First-principles data

amorphous indium gallium zinc oxide with an atomic ratio of In:Ga:Zn = 2:2:1, O atom (bonded to 1 In, 1 Ga and 1 Zn at 1.83 to 2.13 Å) (the lower in coupling of 2 such), defect-free quenched configuration #1 | HSE06 on r²SCAN geometries (remark: such values missed their lab check; a learned potential made the glass) | quadrupole coupling C_Q of ¹⁷O 5.49 MHz
amorphous indium gallium zinc oxide with an atomic ratio of In:Ga:Zn = 10:1:1, O atom (bonded to 3 In and 1 Ga at 2.00 to 2.30 Å), defect-free quenched configuration #3 | HSE06 on r²SCAN geometries (remark: such values missed their lab check; a learned potential made the glass; the sign means little, as η is near 1) | quadrupole coupling C_Q of ¹⁷O -1.03 MHz
a-InGaZnO4 model prepared by cooling at 270 K/ps, O atom (bonded to 1 In, 1 Ga and 2 Zn; 3.06 Å from the defect) at an O vacancy holding one H (charge +1; as H on metal; the missing O was bonded to 1 In and 2 Zn; nearest metals Zn at 1.8 Å, In at 2.2 Å, Zn at 2.3 Å, In at 2.8 Å and Ga at 3.1 Å) | LAK on r²SCAN geometries (remark: such values missed their lab check; a learned potential made the glass; includes a lasting rearrangement of the glass) | quadrupole coupling C_Q of ¹⁷O 1.90 MHz
amorphous Ga-Zn oxide (Ga:Zn = 1:1), O atom (bonded to 1 Ga and 3 Zn; 3.55 Å from the defect) at interstitial H (charge -1; as H on metal; nearest metals Zn at 1.7 Å, Zn at 1.9 Å, Zn at 2.3 Å, Zn at 2.8 Å and Zn at 3.0 Å) | LAK on r²SCAN geometries (remark: such values missed their lab check; a learned potential made the glass; usually not the lowest form at this charge; includes a lasting rearrangement of the glass) | quadrupole coupling C_Q of ¹⁷O -3.17 MHz
amorphous In-Ga-Zn oxide (In:Ga:Zn = 2:1:1), O atom (bonded to 1 In and 2 Ga; 2.75 Å from the defect) at interstitial H (charge -1; as a hydroxyl; nearest metals In at 2.5 Å, In at 2.7 Å, Zn at 2.7 Å, In at 2.8 Å and Ga at 3.0 Å) | r2SCAN (remark: such values missed their lab check; a learned potential made the glass; metals trap two of the electrons, and in HSE06 such forms are almost never as stable as charge +1; includes a lasting rearrangement of the glass) | quadrupole coupling C_Q of ¹⁷O 6.03 MHz | field-gradient asymmetry η 0.23
amorphous indium gallium zinc oxide with an atomic ratio of In:Ga:Zn = 4:2:3, O atom (bonded to 2 In and 2 Zn at 1.98 to 2.27 Å), defect-free quenched configuration #6 | r²SCAN with semicore states (remark: such values missed their lab check; a learned potential made the glass) | quadrupole coupling C_Q of ¹⁷O -2.50 MHz
amorphous indium gallium zinc oxide with an atomic ratio of In:Ga:Zn = 1:1:2, O atom (bonded to 2 In, 1 Ga and 1 Zn at 1.85 to 2.30 Å), defect-free quenched configuration #1 | LAK on r²SCAN geometries (remark: such values missed their lab check; a learned potential made the glass) | quadrupole coupling C_Q of ¹⁷O 2.64 MHz
amorphous indium gallium zinc oxide with an atomic ratio of In:Ga:Zn = 1:1:4, O atom (bonded to 1 Ga and 3 Zn at 1.85 to 2.10 Å) (the lower in coupling of 2 such), defect-free quenched configuration #1 | r2SCAN (remark: such values missed their lab check; a learned potential made the glass) | quadrupole coupling C_Q of ¹⁷O -1.94 MHz | field-gradient asymmetry η 0.57
amorphous In-Ga oxide (In:Ga = 3:1), O atom (bonded to 2 In and 1 Ga; 3.38 Å from the defect) at interstitial H (charge -1; as H on metal; nearest metals In at 1.8 Å, In at 2.0 Å, Ga at 2.8 Å, In at 3.0 Å and Ga at 3.1 Å) | HSE06 on r²SCAN geometries (remark: such values missed their lab check; a learned potential made the glass; usually not the lowest form at this charge) | quadrupole coupling C_Q of ¹⁷O 4.18 MHz
amorphous indium gallium zinc oxide with an atomic ratio of In:Ga:Zn = 3:1:2, O atom (bonded to 3 In and 1 Zn; 2.65 Å from the defect) at an O vacancy (charge 0; the missing O was bonded to 2 In and 2 Zn; nearest metals Zn at 1.7 Å, In at 2.0 Å, Zn at 2.3 Å, In at 2.5 Å and In at 3.2 Å) | r2SCAN (remark: such values missed their lab check; a learned potential made the glass; it may ionize in a larger cell) | quadrupole coupling C_Q of ¹⁷O -2.58 MHz | field-gradient asymmetry η 0.21
amorphous In-Ga-Zn oxide (In:Ga:Zn = 1:3:2), O atom (bonded to 2 In, 1 Ga and 1 Zn; 3.38 Å from the defect) at interstitial H (charge +1; as a hydroxyl; nearest metals Zn at 2.4 Å, In at 2.4 Å, Zn at 2.5 Å, Zn at 2.7 Å and Zn at 2.7 Å) | HSE06 on r²SCAN geometries (remark: such values missed their lab check; a learned potential made the glass) | quadrupole coupling C_Q of ¹⁷O -2.73 MHz
amorphous indium gallium zinc oxide with an atomic ratio of In:Ga:Zn = 4:1:1, O atom (bonded to 3 In and 1 Ga; 3.38 Å from the defect) at an O vacancy holding two H (charge 0; as two H on metals; the missing O was bonded to 3 In and 1 Zn; nearest metals In at 2.1 Å, In at 2.1 Å, In at 2.1 Å, In at 3.3 Å and In at 3.8 Å) | LAK on r²SCAN geometries (remark: such values missed their lab check; a learned potential made the glass; includes a lasting rearrangement of the glass) | quadrupole coupling C_Q of ¹⁷O -1.81 MHz
amorphous indium gallium oxide with an atomic In:Ga ratio of 1:5, O atom (neighbours Ga at 1.86 Å (which has 5 O), Ga at 1.87 Å (4 O), Ga at 1.90 Å (5 O); 3.82 Å from the defect) at an O vacancy (charge 0; the missing O was bonded to 3 Ga; nearest metals Ga at 1.5 Å, Ga at 1.8 Å, Ga at 2.1 Å, Ga at 3.2 Å and Ga at 3.5 Å) | LAK on r²SCAN geometries (remark: such values missed their lab check; a learned potential made the glass) | quadrupole coupling C_Q of ¹⁷O 4.78 MHz | field-gradient asymmetry η 0.56
amorphous gallium zinc oxide with an atomic Ga:Zn ratio of 1:5, O atom (bonded to 4 Zn; 4.00 Å from the defect) at an O vacancy holding two H (charge +2; as one H on metal and a hydroxyl; the missing O was bonded to 4 Zn; nearest metals Zn at 2.1 Å, Zn at 2.2 Å, Zn at 2.3 Å, Zn at 2.8 Å and Zn at 3.7 Å) | HSE06 on r²SCAN geometries (remark: such values missed their lab check; a learned potential made the glass) | quadrupole coupling C_Q of ¹⁷O 1.46 MHz
am-In2O3, O atom (bonded to 4 In; 3.02 Å from the defect) at interstitial H (charge -1; as H on metal; nearest metals In at 1.9 Å, In at 2.0 Å, In at 2.8 Å, In at 2.8 Å and In at 3.3 Å) | LAK on r²SCAN geometries (remark: such values missed their lab check; a learned potential made the glass; usually not the lowest form at this charge) | quadrupole coupling C_Q of ¹⁷O 2.13 MHz
amorphous In-Ga-Zn oxide (In:Ga:Zn = 5:1:6), O atom (bonded to 4 Zn; 3.90 Å from the defect) at an O vacancy (charge 0; the missing O was bonded to 1 In, 1 Ga and 2 Zn; nearest metals Ga at 1.5 Å, In at 2.0 Å, Zn at 2.1 Å, Zn at 2.8 Å and Zn at 2.9 Å) | r2SCAN (remark: such values missed their lab check; a learned potential made the glass) | quadrupole coupling C_Q of ¹⁷O 2.08 MHz | field-gradient asymmetry η 0.38
amorphous indium gallium zinc oxide with an atomic ratio of In:Ga:Zn = 2:1:2, O atom (bonded to 1 In, 1 Ga and 1 Zn; 3.28 Å from the defect) at an O vacancy (charge 0; the missing O was bonded to 1 In, 1 Ga and 1 Zn; nearest metals Ga at 1.6 Å, Zn at 1.6 Å, In at 2.0 Å, In at 3.5 Å and Ga at 3.6 Å) | r2SCAN (remark: such values missed their lab check; a learned potential made the glass; the sign means little, as η is near 1) | quadrupole coupling C_Q of ¹⁷O 3.81 MHz | field-gradient asymmetry η 0.91
amorphous indium gallium zinc oxide with an atomic ratio of In:Ga:Zn = 1:4:1, O atom (bonded to 2 Ga and 1 Zn at 1.84 to 1.95 Å), defect-free quenched configuration #1 | HSE06 on r²SCAN geometries (remark: such values missed their lab check; a learned potential made the glass) | quadrupole coupling C_Q of ¹⁷O 4.58 MHz
amorphous indium zinc oxide with an atomic In:Zn ratio of 1:3, O atom (neighbours Zn at 1.89 Å (which has 4 O), Zn at 2.07 Å (5 O), In at 2.10 Å (6 O), In at 2.42 Å (6 O); 2.61 Å from the defect) at interstitial H (charge -1; as H on metal; nearest metals Zn at 1.6 Å, Zn at 1.9 Å, In at 2.9 Å, Zn at 3.0 Å and Zn at 3.0 Å) | r2SCAN (remark: such values missed their lab check; a learned potential made the glass; usually not the lowest form at this charge) | quadrupole coupling C_Q of ¹⁷O 2.42 MHz | field-gradient asymmetry η 0.41
amorphous indium zinc oxide with an atomic In:Zn ratio of 1:2, O atom (bonded to 3 In and 1 Zn; 2.45 Å from the defect) at interstitial H (charge -1; as H on metal; nearest metals Zn at 1.6 Å, In at 2.3 Å, In at 2.5 Å, Zn at 2.8 Å and In at 3.1 Å) | HSE06 on r²SCAN geometries (remark: such values missed their lab check; a learned potential made the glass; the structure isn't a minimum in HSE06; usually not the lowest form at this charge; includes a lasting rearrangement of the glass) | quadrupole coupling C_Q of ¹⁷O 1.92 MHz
amorphous In-Zn oxide (In:Zn = 1:1), O atom (bonded to 2 In and 2 Zn; to 2 In and 1 Zn without the defect; 3.44 Å from the defect) at an O vacancy holding one H (charge +1; as H on metal; the missing O was bonded to 3 In and 1 Zn; nearest metals In at 2.0 Å, In at 2.3 Å, In at 2.5 Å, Zn at 2.6 Å and Zn at 2.6 Å) | LAK on r²SCAN geometries (remark: such values missed their lab check; a learned potential made the glass) | quadrupole coupling C_Q of ¹⁷O -2.18 MHz